Simulation summary

We ran HSE06 ΔSCF on r2SCAN+rVV10 geometries on a surface Si atom (bonded to 3 Si, and to Cl of the adsorbate; 2.7 Å below the adsorbate-free surface's top heavy atom) beside reacted ClF3 (split into Cl (on Si), 2 × F (on Si) and Cl2FSi (with Cl2Si from the slab, with no bond to the surface)) on Si(111) surface with each outermost Si atom capped by one Cl atom (surface concentration Γ = 0.87 nm⁻²) (remark: other products may be lower) and found that its Si 2p3/2 core ionization energy (relative to the vacuum level of the surface with no adsorbate, calibrated using one experimental peak) is 105.96 eV and its Si 2p3/2 BE shift from the substrate signal is 0.73 eV.